DFT results

DFT-HSE06 gives an Al-for-Sn substitution complexed with a Ga-for-Sn substitution in rutile SnO$_2$ (charge -1, spin 1/2, about Cs symmetry, nucleus: Sn with 6 O at 2.06 to 2.09 Å, 4.75 Å from the atom with the most spin) a net spin on the atom (in its Voronoi cell) of -0.001 electrons. DD-PBE0 on HSE06 geometries predicts that a Mn-for-Ga substitution complexed with a Si-for-Ga substitution in GaN (charge +1, spin 2, about Cs symmetry, nucleus: Si with 4 N at 1.75 to 1.79 Å, part of the defect, 3.2 Å from the atom with the most spin) has a net spin on the atom (in its Voronoi cell) of 0.009 electrons.